Calculated properties

r2SCAN meta-GGA predicts that rhombohedral CeBaO3 has a theoretical density of 6.30 g/cm3, a ΔE vs. competing phases of -36 meV atom⁻¹ and a cohesive energy E_c of 6.33 eV atom⁻¹. Experiment gives CeBaO3 (perovskite type, Pnma) a density of 6.355 g/cm³ (X-ray cell volume).
HSE06 hybrid DFT predicts that β-Si3N4 (P6_3/m) has an electron complexity factor (HSE06) of 1.8, a HSE06 electron effective mass along the lightest direction of 0.21 m_e, a HSE06 electron effective mass along the heaviest direction of 1.39 m_e, a minimum same-k energy spacing from the lowest conduction band to the next near the conduction band minimum in HSE06 of 0.36 eV, an assured electron complexity factor (HSE06) of 1.8 and an assured HSE06 electron DOS effective mass of 0.73 m_e.
r2SCAN meta-GGA gives a (001)-oriented surface of CuPdV3 (I4mm) (remark: on the Pd side of (001), next to Pd and V) a r²SCAN barrier height ΔE‡ for dissociating adsorbed O2 of 0.08 eV and an adsorption energy ΔE_ads of O2 dissociated into neighboring fragments, calculated with r2SCAN of -4.29 eV.
r2SCAN+rVV10 predicts that GaZnSbTe (R3m) has a magnetic moment per atom of 0.00 Bohr magnetons per atom.
r2SCAN meta-GGA gives a (130)-oriented surface of ZnLa3Si3 (Cmcm) a workfunction of 3.18 eV.
r2SCAN meta-GGA gives a (100)-oriented surface of NbBO4 (I-4) a surface energy γ of 0.35 J m-2.
r2SCAN meta-GGA gives a (203)-oriented surface of MnMoV4 (P4/mmm) a workfunction of 4.00 eV.
r2SCAN meta-GGA gives K3AuTe (Pnma) a magnetic moment per atom of 0.00 Bohr magnetons per atom.